compound; space group; case; theory; remark; formation enthalpy [eV atom⁻¹]
SnTa2SiC4; No. 156; 3/3 superlattice; DFT (PBEsol); -; 0.4
SnCoCuMn2Ge; No. 187; 1/1 superlattice; DFT (PBEsol); doubtful: it includes the strain energy of another functional's geometry; 0.0